First-principles data

Within RPBE, diffusion of Ti-site Ni via Ti vacancies in hexagonal close-packed titanium (path: the lowest for long-range travel within one plane) (remark: a rival form or path lies close; the same calculation in PBEsol missed its lab check) is found to have a lowest principal value of the migration dipole tensor, P_saddle − ⟨P_ground⟩ with the ground state averaged over its orientations (positive when it dilates the lattice) of 0.4 eV, an intermediate principal component of the activation elastic dipole, saddle point minus orientation-averaged ground state (positive if it expands the crystal) of 1.2 eV and a maximum eigenvalue of the elastic dipole difference P_saddle − ⟨Pgs⟩, with ⟨ ⟩ the average over orientations (positive = expansive) of 4.5 eV.
Ni on the Y site in C-type yttria (charge 0, spin 1/2, on the Y site with 6 O at a mean 2.28 Å, about Ci symmetry, nucleus: Y with 6 O at 2.24 to 2.33 Å, 3.96 Å from the atom with the most spin, mean of 2 alike) was studied in DD-PBE0 on HSE06 geometries, where its integrated spin magnetization in the atom's Voronoi volume equals 0.000 electrons.